Relaxed structures from a DFT study of these cases:
- an O vacancy with added Cl near the interface of amorphous SiO2 on amorphous InGaZnO4
- an O vacancy near the interface of amorphous SiO2 on amorphous InGaZnO4

They can include metastable forms and reference structures, such as a clean host or a free molecule. Learned potentials proposed many of the starting structures, and made any amorphous part.

A periodic cell (ClGa20In20O149Si35Zn20, charge +2, net moment 1 μB), relaxed in HSE06:
245
Lattice="11 0 0 0 11 0 0 0 26.3236" pbc="T T T"
O 4.791 10.305 0.035
O 6.926 4.547 0.076
Si 9.349 10.073 0.111
O 7.661 9.963 0.228
O 9.834 0.53 0.435
O 6.786 1.887 0.517
Zn 8.917 2.127 0.521
O 1.571 7.498 0.532
O 4.7 3.731 0.612
Zn 0.456 5.819 0.599
Ga 6.301 0.142 0.745
O 2.193 2.502 0.764
O 2.171 10.44 0.843
In 5.399 5.802 0.901
O 9.547 6.053 1.027
O 6.638 7.473 1.11
O 10.028 9.035 1.186
In 8.603 7.616 1.849
Ga 0.933 8.732 1.901
Zn 3.04 3.866 1.986
O 9.146 3.179 2.135
In 1.919 0.997 2.212
O 1.082 4.727 2.205
O 6.027 10.788 2.511
O 4.337 5.411 2.684
Zn 4.598 9.396 2.727
Ga 10.743 3.587 2.873
O 2.733 8.462 2.857
O 0.016 7.508 3.119
O 0.745 10.266 3.144
Zn 7.881 2.426 3.305
O 6.035 2.83 3.253
O 0.533 2.028 3.433
O 3.493 10.938 3.414
O 3.177 2.536 3.471
O 8.169 8.559 3.649
Zn 3.687 6.986 3.747
Ga 5.556 4.505 3.807
Zn 7.409 10.306 3.845
O 7.015 5.612 3.918
Zn 0.815 5.902 3.856
In 5.02 1.214 4.042
O 8.56 0.853 4.224
Ga 2.228 9.815 4.163
O 5.145 8.233 4.294
O 10.363 4.512 4.499
In 10.625 0.611 4.68
Zn 6.847 7.401 4.831
In 9.945 8.166 4.768
O 2.415 6.129 4.945
Ga 2.507 2.182 5.158
In 8.42 4.929 5.324
O 6.198 10.93 5.3
O 1.7 0.542 5.486
O 4.758 4.58 5.473
O 7.267 3.205 5.71
O 2.617 8.982 5.724
O 8.582 6.945 5.824
O 10.546 9.833 5.753
O 4.194 1.851 5.94
Zn 5.091 9.336 5.987
O 0.157 7.013 6.111
In 7.845 1.246 6.329
O 10.051 1.854 6.348
O 1.835 3.535 6.282
Zn 10.836 3.652 6.313
Ga 3.142 4.947 6.299
Ga 1.882 7.454 6.415
Ga 5.64 3.534 6.763
O 6.239 7.986 6.985
O 9.393 4.788 7.281
In 2.061 10.432 7.253
O 2.958 6.382 7.442
Ga 9.963 6.629 7.495
O 8.181 10.56 7.485
Zn 10.031 9.814 7.598
O 4.248 10.17 7.577
Ga 4.459 0.999 7.664
O 6.077 1.859 7.671
O 6.471 4.9 7.827
O 3.928 3.869 7.876
Ga 7.522 8.899 7.906
O 1.489 8.706 8.226
O 2.668 1.212 8.275
Zn 10.224 1.769 8.348
O 9.195 8.137 8.27
Ga 2.317 3.018 8.417
Zn 5.692 6.682 8.389
O 8.387 2.281 8.536
O 0.125 0.074 8.63
Ga 7.942 4.082 8.605
O 0.497 3.272 8.736
O 0.338 6.183 8.776
In 2.265 6.958 9.364
Ga 6.773 1.522 9.469
O 4.308 7.684 9.467
O 6.837 9.177 9.612
O 4.996 0.73 9.728
Zn 4.776 4.121 9.746
Ga 10.771 4.707 9.67
In 4.755 9.644 9.756
O 8.936 4.968 9.893
Zn 0.981 9.564 10.025
O 6.523 3.296 10.103
O 3.054 3.063 10.215
O 6.322 6.259 10.416
O 3.51 5.58 10.538
O 10.281 10.419 10.611
O 2.824 10.115 10.749
O 7.624 0.748 10.95
In 3.079 1.136 10.853
In 8.308 9.662 10.947
Ga 7.97 5.959 11.145
O 1.418 7.965 11.107
Ga 4.767 6.811 11.236
O 0.55 4.983 11.321
O 9.722 2.603 11.393
Zn 2.416 4.303 11.562
Ga 10.491 0.972 11.685
O 9.005 7.388 11.651
O 1.218 1.526 11.866
In 7.701 2.708 11.89
O 4.781 8.561 11.999
In 0.184 6.882 12.371
O 7.673 4.747 12.507
Zn 10.652 3.834 12.636
In 2.723 8.934 12.707
O 3.595 1.164 12.918
O 5.751 2.7 12.927
O 7.577 9.462 12.88
O 4.546 5.897 13.037
O 9.904 10.979 13.19
O 2.172 6.957 13.448
O 2.506 4.267 13.461
Ga 5.765 9.144 13.532
O 5.891 0.117 13.648
Zn 8.557 7.882 13.575
Zn 7.883 0.207 13.736
Si 4.995 1.455 13.673
In 6.017 4.596 13.721
O 10.293 5.504 13.668
O 10.468 8.4 13.665
O 1.372 10.26 13.689
In 1.736 1.561 13.919
Si 3.11 5.706 13.909
O 8.236 2.078 13.994
Si 10.83 9.915 14.049
O 10.845 2.594 14.091
O 6.659 7.682 14.4
O 4.08 9.132 14.471
Si 9.473 2.54 14.962
O 4.582 1.972 15.13
Si 9.823 5.457 15.214
O 8.7 6.647 15.405
O 9.142 4.028 15.504
O 6.44 5.244 15.529
O 3.525 5.714 15.476
O 10.387 10.119 15.592
Si 7.056 6.704 15.652
O 1.74 1.642 15.893
Si 4.041 9.491 16.072
O 9.637 1.555 16.218
O 0.068 5.705 16.18
O 5.396 10.342 16.29
O 7.915 10.641 16.372
O 2.69 10.257 16.458
Si 9.492 0 16.605
Si 4.784 2.193 16.73
O 4.482 3.732 16.939
Si 3.667 5.105 16.986
O 4.207 8.242 17.049
Si 2.331 0.735 17.058
O 6.282 1.641 17.06
O 6.696 7.345 17.073
Si 6.539 0.042 17.172
O 3.743 1.33 17.597
O 2.168 4.895 17.557
Si 0.669 5.495 17.659
Si 5.3 7.42 17.911
O 4.554 5.998 18.011
O 9.903 10.726 18.12
O 1.338 0.656 18.314
O 0.718 6.971 18.323
O 10.707 4.515 18.512
O 6.546 10.55 18.701
Si 10.914 0.591 19.057
O 10.204 2.026 19.245
O 5.762 8.107 19.303
Cl 6.178 3.234 19.506
O 2.728 8.119 19.665
Si 10.468 3.522 19.767
Si 1.33 7.309 19.77
Si 5.926 9.632 19.884
O 4.413 10.031 20.302
O 3.287 3.76 20.388
O 1.628 5.906 20.488
O 0.105 10.873 20.47
O 0.321 8.238 20.625
O 0.786 3.449 20.687
O 9.233 4.046 20.691
Si 4.827 3.93 20.814
Si 3.397 8.932 20.903
Si 1.976 4.445 21.048
O 5.037 5.522 20.965
O 6.784 9.788 21.232
Si 0.637 9.653 21.367
O 2.224 9.729 21.665
O 4.1 7.851 21.9
O 5.055 3.144 22.203
Si 4.997 6.544 22.2
Si 8.916 3.959 22.272
O 6.52 6.981 22.434
O 7.655 3.012 22.582
O 2.148 4.655 22.638
O 6.149 0.851 22.844
O 8.936 8.031 22.849
O 10.912 9.737 22.785
Si 6.831 10.383 22.758
O 10.264 3.466 23.01
O 8.589 5.412 22.96
Si 6.223 2.437 23.063
O 8.415 10.606 23.063
Si 7.903 6.865 23.212
Si 9.48 9.454 23.42
O 4.438 5.703 23.494
O 6.176 9.401 23.841
Si 2.986 5.085 23.933
O 5.911 2.825 24.607
Si 10.616 3.474 24.587
O 2.326 6.357 24.721
O 7.616 6.887 24.822
O 0.778 2.392 24.868
O 3.009 3.738 24.856
O 9.687 9.397 25.011
O 2.844 9.099 25.088
O 3.016 0.941 25.152
O 10.91 4.959 25.203
O 9.164 3.194 25.297
Si 2.287 2.391 25.463
In 6.213 8.448 25.604
In 8.729 5.27 25.665
Si 2.753 7.582 25.7
Si 3.186 10.486 25.9
Si 6.023 3.196 26.168
O 4.306 7.274 26.174
